ωB97M-V/SMD//B3LYP-D4 with no outer waters gives the aqueous species Pd(C2H4NO2)(H2O)2⁺ (square planar, singlet, ligand bound by 1 amine N and 1 carboxyl O; ligand, in any protonation state: glycinate) (remark: a structure keeps a stray imaginary mode) a Wiberg bond index (WBI) for Pd–O(carboxyl) of 0.42, a Pd–N(amine) Wiberg bond index of 0.48, a lowest Pd–OH2 Wiberg bond index of 0.25 and a max Wiberg BO for Pd–aqua bonds of 0.26.